Computed values

| crystal | symmetry | case | functional | remark | initial-state W 4f core-level binding-energy shift relative to the perfect crystal, averaged over 3 atoms 2.4 Å from the defect center [eV] | initial-state S 2p core-level binding-energy shift relative to the perfect crystal, averaged over 6 atoms 3.1 Å from the defect center [eV] | defect-induced change in the 2p binding energy of one sulfur atom 3.2 Å from the center of the defect (initial-state model, relative to the perfect crystal) [eV] | initial-state S 2p core-level binding-energy shift relative to the perfect crystal, averaged over 3 atoms 3.5 Å from the defect center [eV] | defect-induced change in the 4f binding energy of one tungsten atom 4.0 Å from the center of the defect (initial-state model, relative to the perfect crystal) [eV] |
|---|---|---|---|---|---|---|---|---|---|
| 2H-WS2 | P63/mmc | N on S's site next to interstitial H, 2H polytype, at the measured lattice, charge 0 | r²SCAN | such values missed their lab check, which had only other elements | 0.05 | -0.05 | -0.04 | 0.04 | -0.04 |